Simulation summary

Fe6GaCd in P4/mmm by r2SCAN+SOC -> net spin moment 1.9 μ_B/atom
WCo2 in C2/m by r2SCAN+rVV10 -> volume 12 Å³/atom